First-principles data

Compound, Space group, System, Functional, True tensile stress at 1.2% strain [GPa], True tensile stress at 3% strain [GPa], True tensile stress at 6% strain [GPa], True tensile stress at 9% strain [GPa], True tensile stress at 12% strain [GPa], True tensile stress at 15% strain [GPa]
GaN (gallium nitride), P6₃mc, "WZ, uniaxial strain ⊥ (101̄0), laterally clamped", RPBE, 3.63, 8.72, 16.3, 22.5, 27.1, 29.0